Calculated properties

CaIr2SiGe (I4mm), biaxially strained by +2% in the (100) plane by DFT-LDA → atomic volume 17.2 Å^3/atom
HfRuCoAl (F-43m) by r2SCAN meta-GGA → cell length a 6.113 Å, theoretical density 10.63 g/cc, ⟨dNN⟩ 2.647 Å
Cr3Si-type Mo3Al by DFT-LDA → near-Fermi-level density of states (DOS, window half-width ≈ 0.2 eV) 0.436 states/eV per atom
Mg2CdZnTe4 (I-4) by DD-RSH-CAM → calculated band gap 2.85 eV